Calculations on CoIn₂ (Fddd, no. 70) (-1.5% uniaxial strain along [001]) with PBEsol yield a calculated bandgap energy of 0.00 eV. With PET-OMat-S (machine-learned potential), we obtain for FeAu₂Ga (Fm-3m, no. 225) (remark: not the ground state) an average volume per atom of 16.1 Å3/atom. Calculations on Ti₂Ag₃ (P4/nmm, no. 129) with r2SCAN yield an average volume per atom of 16.9 Å3/atom. With PBEsol, we obtain for CsCl-type InLa (Pm-3m, no. 221) (on the lattice of MgLa) a B0 of 52 GPa. Calculations on tetragonal Mo2B (I4/mcm) with rSCAN yield a DOS within ~0.2 eV of EF of 0.657 states/eV per atom. With PBE+U, we obtain for TlFeMo₂O₈ (P-3m1, no. 164) a maximum spin magnetic moment on a single atom of 4.350 μ_B. Calculations on GaBP₂ (R3m, no. 160) with vdW-DF3-opt2 yield a heat of formation of -0.17 eV per atom. With PBEsol, we obtain for Ge3SeTe2 (P3m1) an average volume per atom of 24.7 Å3/atom. With r2SCAN, we obtain for Na₂AuGaF₆ (C2/m, no. 12) (+1% biaxial strain in the (100) plane) a strain energy of 0.082 meV per atom and a half-trace of the in-plane stress tensor (compression negative) of 0.496 GPa. Calculations on LiTaO2 (P63/mmc) with HSE06 yield a calculated bandgap energy of 2.70 eV. With PET-OMat-S (machine-learned potential), we obtain for HfTi₃WC₅ (R3m, no. 160) a wavenumber of the lowest-lying optical phonon at the Brillouin zone centre (negative if imaginary) of 74.22 cm^-1. With PBEsol, we obtain for Y₃Co₄As₄ (Immm, no. 71) a wavenumber of the lowest-lying optical phonon at the Brillouin zone centre (negative if imaginary) of 61.50 cm^-1. Calculations on C₆H₁₈SSi₂ (C2/c, no. 15) (at 8 GPa) with r2SCAN+rVV10 (remark: doubtful) yield a hole eff. mass (directional harmonic avg.) of 2.606 m0. Calculations on Cd₄HgSe₂Te₃ (R3m, no. 160) (+1.2% uniaxial strain along [11-20]) with MACE-MPA-0 (machine-learned potential) yield an average volume per atom of 34.3 Å3/atom. With PET-OMat-S (machine-learned potential), we obtain for In₃Al₂P₅ (P4/mmm, no. 123) an average volume per atom of 21.1 Å3/atom. With rev-vdW-DF2, we obtain for SnSi₃O₆ (R3, no. 146) (R3 order with 46% unlike pairs) an average volume per atom of 13.1 Å3/atom. Calculations on MnPt2Al (Cmmm) (+3% biaxial strain in the (010) plane) with PBEsol+DMFT (remark: not the ground state) yield a largest lasting magnetic moment of any d shell in the paramagnetic regime of 3.794 μ_B and a largest unscreened (instantaneous) d-shell local moment of 3.906 μ_B. With r2SCAN, we obtain for Cu₂STe (R3m, no. 160) (at 4.5 GPa) a volume strain εV of -5.513 %. Calculations on MgZn₆S₇ (R3m, no. 160) with PET-OMat-S (machine-learned potential) yield a heat of formation of -0.90 eV per atom. With DD-r2SCANH, we obtain for dimorphite (As4S3) (Pnma) (-0.5% biaxial strain in the (001) plane) a calculated Eg (direct) of 3.533 eV. Calculations on WSSe (Pm, no. 6) (+0.75% uniaxial strain along [001]) with r2SCAN+D3(BJ) yield a unit-cell edge length a of 5.593 angstrom, a b of 3.231 angstrom, a lattice constant c of 12.90 angstrom, a theoretical density of 8.404 g cm⁻³, a mean nearest-neighbour distance of 2.446 angstrom and a smallest first-neighbour distance of sulfur of 2.398 angstrom. Calculations on Ti₇MnB₈ (Cm, no. 8) with SCAN+rVV10 (remark: doubtful: it includes the strain energy of another functional's geometry) yield a heat of formation of -0.83 eV per atom. With LDA, we obtain for Zr₃CuN (Cmcm, no. 63) a DOS within ~0.2 eV of EF of 0.689 states/eV per atom. With PBEsol, we obtain for Ni2Al3 (I4/mmm) (-2.4% uniaxial strain along [100]) a DOS within ~0.2 eV of EF of 0.263 states/eV per atom, a strain energy of 1.354 meV per atom and a uniaxial normal stress (compression negative) of -1.421 GPa.